According to GW (G₀W₀@r²SCAN), monoclinic CaGe$_3$Te$_4$ [#6] has a calculated band gap of 0.79 eV.